* bare (111)-oriented copper surface, Sb atom (bonded to 3 C, and to 3 Cu of the surface) of intact adsorbed SbMe3, areal coverage of 1.14 per square nanometer: PBEsol ΔSCF on r2SCAN+rVV10 geometries (remark: not checked against measurements) core-level Sb 3d5/2 binding-energy shift (relative to Sb bonded to 3 C in gaseous SbMe3, after adding the adsorbate-free surface's work function) -0.49 eV